Computed values

According to PBEsol, GaIn₂BAs₄ (space group I4̄, No. 82) has a directional harmonic mean hole mass ⟨1/m_h*⟩⁻¹ of 0.082 m_e.
At the GFN1-xTB (tight binding) level, B₄N₃P (space group Cm, No. 8) shows an effective mass of electrons of 1.96 m_e.
According to PET-OMAD-S (machine-learned potential), GaSc₂N₃ (space group P3̄m1, No. 164) ((0001) plane strained biaxially by -0.5%) has a strain energy E_s of 0.819 meV per atom and a mean in-plane stress (negative in compression) of -2.496 GPa.
According to PET-OMAD-S (machine-learned potential), B2 AlPt (space group Pm3̄m, No. 221) ((001) plane strained biaxially by +0.75%) has a lowest optical phonon frequency at Γ (imaginary shown as negative) of 223.9 cm^-1.